Formula & Space group & System & Theory & OH adsorption energy (BEEF-vdW) [eV] \\
\hline
(101) Ti2CN surface & No. 123 & slab: large & BEEF-vdW, on RPBE's structures & -2.66 \\